MoOCl<sub>3</sub> adsorbed on O-precovered Mo(110) with 5.3 O atoms per nm², 1.12 nm² cell / rev-vdW-DF2 (remark: it may split as it lands) / net charge of the adsorbed species by Bader analysis: -1.78 e / work-function difference between the surface with and without the adsorbate: -0.05 eV / largest harmonic frequency of the adsorbed species: 512 cm-1